Simulation summary

## ordered GeSe0.25S0.75 (P-1, no. 2), interstitial Au atom, ordered alloy
DD-RSH-CAM results
remark: a lower state may be missing; this method missed its lab check
highest stable charge: 1 e
lowest stable charge: -1 e

## amorphous In-Ga oxide (In:Ga = 1:2), Ga atom (bonded to 4 O; 3.70 Å from the defect) at an O vacancy holding two H (charge 0; as two H on metals; the missing O was bonded to 3 Ga; nearest metals Ga at 1.9 Å, Ga at 2.3 Å, Ga at 2.7 Å, Ga at 3.0 Å and Ga at 3.3 Å)
r2SCAN results
remark: such values missed their lab check; a learned potential made the glass; includes a lasting rearrangement of the glass
quadrupole coupling C_Q of ⁷¹Ga: -14.0 MHz
field-gradient asymmetry η: 0.41

## gaseous RuF(CO)3, name: tricarbonylfluororuthenium
G0W0@ωB97X-D3(BJ)//ωB97X-D3(BJ) results
remark: not checked against measurements
binding energy of occupied level 7 (counted from the highest, with levels of like energy grouped): 15.2 eV
binding energy of occupied level 8 (counted from the highest, with levels of like energy grouped): 16.2 eV
binding energy of occupied level 9 (counted from the highest, with levels of like energy grouped): 16.2 eV
binding energy of occupied level 10 (counted from the highest, with levels of like energy grouped): 17.1 eV
binding energy of occupied level 11 (counted from the highest, with levels of like energy grouped): 19.3 eV
binding energy of occupied level 12 (counted from the highest, with levels of like energy grouped): 19.9 eV

## formation of [Zr(C6H4NO2)(OH)3(H2O)] from [Zr(OH)4(H2O)2] and C6H5NO2 in aqueous solution with release of 2 H2O, ligand, in any protonation state: picolinate
ωB97M-V/C-PCM//B3LYP-D4 with no outer waters results
remark: not checked against measurements, and ωB97M-V/SMD's mean absolute error on binding constants is 9.3 log units
log10 of the equilibrium constant at 25 °C: 11.5

## bare Mo(110), band of the wag of H bonded to Mo and Si (one mode per cell) at the reacting site before the step Cl* + SiH3* → SiH3Cl (earlier: SiH3Cl dissociates at its bond to Cl), 1.1 nm² cell
PBEsol results
remark: such values missed their lab check in r2SCAN+rVV10
harmonic wavenumber: 298 cm-1

## wurtzite GaN (P63mc), Sc on Ga's site next to interstitial N, net spin 1 μB at charge 0 and 0 μB at charge -1
HISS results
remark: such barriers missed their lab check, and real ones can be far lower
classical capture barrier from the configuration-coordinate curves (electron capture at charge 0): 0.12 eV
Marcus capture barrier (electron capture at charge 0): 0.01 eV
classical capture barrier from the configuration-coordinate curves (hole capture at charge -1): 2.11 eV
Marcus capture barrier (hole capture at charge -1): 0.86 eV

## reactant-side minimum of the gas-phase protolysis Pt(acetylacetonate)2 + (CH3)3CNH2 → Pt((CH3)3CNH)(acetylacetonate) + acetylacetone, singlet; Hacac: acetylacetone (enol), acac: acetylacetonate
ωB97X-D3(BJ) results
Pt-O distance (bond that the reaction breaks): 1.99 Å
Pt-O Mayer bond order (bond that the reaction breaks): 0.59
H-N distance (bond that the reaction breaks): 1.04 Å
H-N Mayer bond order (bond that the reaction breaks): 0.91
Pt-N distance (bond that the reaction forms): 2.04 Å
Pt-N Mayer bond order (bond that the reaction forms): 0.69

## gaseous TiCl3(hmds), name: (bis(trimethylsilyl)amido)trichlorotitanium
G0W0@ωB97X-D3(BJ)//ωB97X-D3(BJ) results
remark: not checked against measurements
binding energy of occupied level 25 (counted from the highest, with levels of like energy grouped): 25.2 eV

## decomposition of surface-bound CCHCH2O to surface-bound CH2CHC and oxygen adatom on Pt(111)
rev-vdW-DF2 results
remark: not checked against measurements
reaction energy (each species adsorbed separately): -0.12 eV

## acidic Si–O hydrolysis (cluster: Si(OH)F2-OSiH3, model for: SiO2, etchant: aq. H3O⁺), microsolvated by 4 extra waters, 1 mol/L etchant, associative route
ωB97M-V/C-PCM//B3LYP-D4 results
remark: this method missed its lab check; probably too high, as the hydronium must stay beside the bond
Gibbs energy of the reactant complex relative to the separated reactants (25 °C): 26.7 kJ/mol
Gibbs energy of the first transition state relative to the separated reactants (Si-O forms, 25 °C): 58.6 kJ/mol
Gibbs energy of the first intermediate relative to the separated reactants (adduct, 25 °C): 47.2 kJ/mol
Gibbs energy of the second intermediate relative to the separated reactants (adduct, 25 °C): 67.7 kJ/mol
Gibbs energy of the third intermediate relative to the separated reactants (adduct, 25 °C): 62.5 kJ/mol
Gibbs energy of the fourth transition state relative to the separated reactants (Si-O breaks, 25 °C): 69.1 kJ/mol

## amorphous Ga-Zn oxide (Ga:Zn = 1:2), O atom (bonded to 1 Ga and 2 Zn; 2.75 Å from the defect) at interstitial H (charge -1; as H on metal; nearest metals Zn at 1.7 Å, Zn at 1.8 Å, Zn at 2.7 Å, Zn at 3.0 Å and Zn at 3.3 Å)
HSE06 on r2SCAN geometries results
remark: such values missed their lab check; a learned potential made the glass; usually not the lowest form at this charge; includes a lasting rearrangement of the glass
quadrupole coupling C_Q of ¹⁷O: 4.81 MHz

## amorphous multicomponent oxide with In, Ga and Zn cations in a mole ratio of 2:3:1, O atom (bonded to 2 In and 2 Ga; 2.45 Å from the defect) at an O vacancy holding one H (charge -1; as H on metal; the missing O was bonded to 2 In and 2 Ga; nearest metals Ga at 1.8 Å, In at 2.4 Å, Ga at 2.5 Å, In at 3.1 Å and In at 3.3 Å)
r2SCAN results
remark: such values missed their lab check; a learned potential made the glass; it may ionize in a larger cell; metals trap two of the electrons, and in HSE06 such forms are almost never as stable as charge +1
quadrupole coupling C_Q of ¹⁷O: 3.94 MHz
field-gradient asymmetry η: 0.54

## bond-breaking step HCOOH* → CHOH* + oxygen adatom on iridium (111) with a preadsorbed CO density of 7.8 nm⁻², A = 1.03 nm²
RPBE//rev-vdW-DF2 results
remark: the barrier may be too high, as the path starts above the reactants' lowest state; the layer rearranges into a higher form than its reference, and a lower one may exist; the reactant is unbound in this method, so this means little
activation barrier from the adsorbed reactant: 1.72 eV

## a Si vacancy near the interface of SiO2 on relaxed Si0.25Ge0.75(001), 1.0 Å into the Si0.25Ge0.75 from interface 1, at a site bonded to 1 Ge + 1 O + 2 Si
HISS results
remark: one site in one model; shallow levels aren't counted; a nearby site is lower; a lower state of another sort isn't counted; includes a wider rearrangement of the stack; its rebonding leaves an atom further out short of a bond
stable charge with the Fermi level at the VBM of Si0.25Ge0.75: 0.00 e
stable charge with the Fermi level at the CBM of Si0.25Ge0.75: -2 e

## β-Si3N4(0001) with 6.0 OH and 6.0 NH per nm², band of the antisymmetric C-H stretch of CH3 bonded to Si (6 modes per cell) at the reacting site after the step O-H* + SiMe3(NMe2) → O-SiMe3* + HNMe2, 1.5 nm² cell
rev-vdW-DF2 results
remark: not checked against measurements; the product may have lower forms
infrared intensity (per cell, field normal to the surface): 13 km/mol

## ordered Hf0.5Zr0.5O2 (Pc, no. 7), substitutional W on the Hf site next to an interstitial H atom, total magnetic moment 1 μB for q = -2 and 0 μB for q = -3, metastable configuration at q = -2
HISS results
mass-weighted displacement ΔQ between the charge states (-2/-3): 3.12 amu^½ Å
largest displacement of an atom between the charge states (-2/-3): 0.32 Å

## diamond cubic Si (Fd-3m), Bi on Si's site next to Te on Si's site, charge 0, spin 1/2, about C3v symmetry, nucleus: Si with 4 Si at 2.35 to 2.36 Å, 3.87 Å from the atom with the most spin, mean of 3 alike
HSE06 results
remark: probably depends on the cell's size; the isotropic part lacks core polarization
principal ²⁹Si hyperfine value (smallest in size): -6.93 MHz
principal ²⁹Si hyperfine value (middle in size): -7.05 MHz
principal ²⁹Si hyperfine value (largest in size): -9.46 MHz

## bare Cu(111), Si atom (in H3OSi; bonded to 2 H and O, and to 3 Cu of the surface) of reacted SiH3(OH) (split into H3OSi (on Cu) and H (on Cu)), coverage 1.14 per nm²
r2SCAN+rVV10 results
remark: other products may be lower
shortest bond length Si-H: 1.48 Å
longest bond length Si-H: 1.61 Å
bond length Si-O: 1.65 Å
shortest bond length Si-Cu (to the surface): 2.38 Å
longest bond length Si-Cu (to the surface): 2.47 Å
height above the adsorbate-free surface's top heavy atom: 2.0 Å

## InGaZnO4 (R3m) with Ta on 11.1% of the Zn sites (1.4×10²¹ cm⁻³), crystal with Ga and Zn in separate layers, periodic array of neutral dopants, at the undoped r2SCAN lattice, lowest competing form, site symmetry 1
r2SCAN results
remark: not checked against measurements
energy relative to the preferred form with site symmetry m: -0.02 eV
mean nearest-neighbor distance of Ta: 2.009 Å
shortest nearest-neighbor distance of Ta: 1.915 Å
longest nearest-neighbor distance of Ta: 2.239 Å
displacement of Ta from the lattice site: 0.13 Å
magnetic moment per dopant: 0.98 μB

## monoclinic HfO2 (P21/c), Y on Hf's site next to interstitial H, in its lowest form at each charge
HSE06 results
remark: the pair may not be bound; not checked against measurements
relaxation volume (charge -2, Fermi level at the valence band top): 9.8 Å³
relaxation volume (charge -2, Fermi level at the conduction band bottom): 9.6 Å³
slope of the formation energy with tensile biaxial strain in the (001) plane (charge -2, Fermi level at the valence band top): -219 meV/%
slope of the formation energy with tensile strain under uniaxial stress along [100] (charge -2, Fermi level at the valence band top): -135 meV/%

## tantalum (Ta) (Im-3m, no. 229), random distribution of Ge on the Ta sublattice, mean over directions with stationary atoms, 6.0 defects for every 100 sites of the host lattice
LDA + Kubo-Greenwood on PBEsol geometries results
residual resistivity: 33.5 μΩ cm
residual resistivity per defect concentration: 5.6 μΩ cm per % of sites

## amorphous In-Ga-Zn oxide (In:Ga:Zn = 3:1:1), In atom (bonded to 5 O; 2.75 Å from the defect) at interstitial H (charge +1; as a hydroxyl; nearest metals Zn at 2.3 Å, Zn at 2.5 Å, In at 2.6 Å, In at 2.8 Å and In at 2.8 Å)
LAK on r2SCAN geometries results
remark: such values missed their lab check, which had only other elements; a learned potential made the glass; includes a lasting rearrangement of the glass
quadrupole coupling C_Q of ¹¹⁵In: 157 MHz

## HfC (Fm-3m), Mn migration by the vacancy mechanism, on Hf's site, paired with a vacancy of Hf
r2SCAN results
remark: not checked against measurements; a lower path may be missing; activation energies built on it missed their lab check
migration barrier (in all three dimensions): 5.04 eV
top of the highest hop in which the guest moves (above the lowest guest-vacancy pair): 4.29 eV

## otherwise clean Ge(111)-2×2 with adatoms, reaction F* + H* → HF(g) (recombinative desorption) at an adatom and the nearest rest atom (Ge-F and Ge-H), 1.66 nm² cell
HSE06-D3(BJ)//r2SCAN+rVV10 results
remark: r2SCAN+rVV10 missed its lab check on barriers
activation barrier: 1.46 eV
reverse barrier (from the adsorbed products): 0.66 eV